{"formula": "beta-silicon nitride", "sg": "No. 176", "case": "Ir interstitial, total spin moment of 1 μB in the -2 charge state and 0 μB in the -3 charge state, with a metastable structure in the -3 charge state", "xc": "DD-r²SCAN", "remark": "one charge is never the lowest (negative U); such values missed their lab check", "vertical emission energy if radiative (electron capture at charge -2) [eV]": 1.09, "vertical photoionization energy (electron release from charge -3) [eV]": 2.55, "vertical emission energy if radiative (hole capture at charge -3) [eV]": 4.40, "vertical photoionization energy (hole release from charge -2) [eV]": 5.86}
{"formula": "monoclinic hafnium oxide", "sg": "No. 14", "case": "Cr at the Hf position, net magnetization 3 μB (q = -1), 4 μB (q = -2)", "xc": "DD-r²SCAN", "remark": "the host also self-traps holes; such values missed their lab check", "vertical emission energy if radiative (hole capture at charge -2) [eV]": 2.86, "vertical photoionization energy (hole release from charge -1) [eV]": 6.44}
{"formula": "α-quartz silica", "case": "Au interstitial, net magnetization 1 μB (q = +2), 0 μB (q = +1)", "xc": "r²SCAN", "remark": "one charge would lose its carrier to a band; such energies were too low in their lab check", "vertical emission energy if radiative (electron capture at charge +2) [eV]": 5.59, "vertical photoionization energy (hole release from charge +2) [eV]": 1.01}
{"formula": "C", "sg": "Fd-3m", "case": "Hg on C's site, net spin 1 μB at charge -1 and 0 μB at charge -2", "xc": "HSE06", "remark": "such energies were too low in their lab check", "vertical emission energy if radiative (electron capture at charge -1) [eV]": 1.42, "vertical photoionization energy (electron release from charge -2) [eV]": 1.65, "vertical emission energy if radiative (hole capture at charge -2) [eV]": 3.64, "vertical photoionization energy (hole release from charge -1) [eV]": 3.87}
{"formula": "wurtzite gallium nitride", "case": "Li–vacancy complex (Li_{Ga}–V_{N}), total spin moment of 1 μB in the 0 charge state and 0 μB in the -1 charge state, with a metastable structure in the -1 charge state", "xc": "HISS", "remark": "one charge is never the lowest (negative U); such values missed their lab check", "vertical emission energy if radiative (electron capture at charge 0) [eV]": 1.24, "vertical photoionization energy (electron release from charge -1) [eV]": 3.40, "vertical emission energy if radiative (hole capture at charge -1) [eV]": 0.66, "vertical photoionization energy (hole release from charge 0) [eV]": 2.82}
{"formula": "m-zirconia", "case": "Te at the O position, O site in a shell of 4 Zr, mean radius 2.21 Å, charge states +4 and +3 with net moments of 0 μB and 1 μB respectively", "xc": "r²SCAN", "remark": "it has rearranged away from the named sites; one charge is never the lowest (negative U); the host also self-traps holes; such energies were too low in their lab check", "vertical emission energy if radiative (hole capture at charge +3) [eV]": 0.81, "vertical photoionization energy (hole release from charge +4) [eV]": 3.46}
{"formula": "diamond-cubic germanium", "case": "substitutional Nb atom, net magnetization 1 μB (q = 0), 2 μB (q = -1)", "xc": "HISS", "remark": "such values missed their lab check", "vertical emission energy if radiative (electron capture at charge 0) [eV]": 0.76, "vertical photoionization energy (electron release from charge -1) [eV]": 0.83, "vertical emission energy if radiative (hole capture at charge -1) [eV]": 0.23, "vertical photoionization energy (hole release from charge 0) [eV]": 0.30}
{"formula": "IGZO", "sg": "No. 10", "case": "Li–vacancy complex (Li_{Zn}–V_{In}), ordered-cation cell, In site, coordination number 6 (O), d_avg = 2.19 Å, M = 2 μB (q = -2), M = 1 μB (q = -3)", "xc": "r²SCAN", "remark": "one charge is never the lowest (negative U); the pair isn't bound at some charges; such energies were too low in their lab check", "vertical emission energy if radiative (electron capture at charge -2) [eV]": 0.65, "vertical photoionization energy (hole release from charge -2) [eV]": 1.14}
{"formula": "wurtzite zinc oxide", "case": "Pd at the Zn position, net magnetization 2 μB (q = +2), 3 μB (q = +1)", "xc": "HSE06", "remark": "a lower electronic state was found; such energies were too low in their lab check", "vertical emission energy if radiative (electron capture at charge +2) [eV]": 0.79, "vertical photoionization energy (hole release from charge +2) [eV]": 1.76}
{"formula": "4H-silicon carbide", "case": "carbon divacancy (V_{C}–V_{C}), both defects at cubic (k) sites of the C sublattice, net magnetic moment 1 μB when the charge is -1 and 0 μB when it is -2", "xc": "DD-r²SCAN", "remark": "such values missed their lab check", "vertical emission energy if radiative (electron capture at charge -1) [eV]": 0.08, "vertical photoionization energy (electron release from charge -2) [eV]": 0.97, "vertical emission energy if radiative (hole capture at charge -2) [eV]": 2.53, "vertical photoionization energy (hole release from charge -1) [eV]": 3.42}
{"formula": "diamond cubic silicon", "case": "Ge interstitial, total spin moment of 1 μB in the +1 charge state and 0 μB in the 0 charge state, with a metastable structure in the +1 charge state", "xc": "DD-r²SCAN", "remark": "one charge is never the lowest (negative U); such values missed their lab check", "vertical emission energy if radiative (electron capture at charge +1) [eV]": 0.49, "vertical photoionization energy (electron release from charge 0) [eV]": 1.08, "vertical emission energy if radiative (hole capture at charge 0) [eV]": 0.07, "vertical photoionization energy (hole release from charge +1) [eV]": 0.66}
{"formula": "ordered Hf0.5Zr0.5O2", "sg": "No. 7", "case": "Pt at the Hf position, total spin moment of 1 μB in the -1 charge state and 0 μB in the -2 charge state, with a metastable structure in the -2 charge state", "xc": "HISS", "remark": "the host also self-traps holes; such values missed their lab check", "vertical emission energy if radiative (hole capture at charge -2) [eV]": 2.23, "vertical photoionization energy (hole release from charge -1) [eV]": 5.30}